First-principles data

Task: estimate the DFT (r2SCAN) result for the (100) Ta₃W₂Mo surface [P2/m] (thickness t = 5.6 Å).
Answer: density of states within about 0.2 eV of the Fermi level 0.911 states/eV per atom

Q: What does hybrid DFT (HSE06) give for the (100) La₂Sc₂Sb₂P surface [I4/mmm] (thickness t = 12.0 Å) (remark: doubtful: it includes the strain energy of another functional's geometry)?
A: The surface energy is 0.77 J/m2.

Q: What does DFT (LDA) give for P substituting for Se in Sn2PtSe6 [P-31m] (1 in 18) (remark: doubtful: the moment doesn't fit the electron count, so bands are partly filled on this k-mesh)?
A: The net spin moment of the cell is 0.859 μB and the largest spin moment on one atom is 0.153 μB.

Q: What does DFT (LDA) give for Au2Bi3 [P63/mmc]?
A: The density of states within about 0.4 eV of the Fermi level is 0.389 states/eV per atom.